First-principles data

DFT (PBEsol) run on intermetallic Ti₂WAl in P4/mmm, No. 123 finished: formation energy = -0.29 eV/atom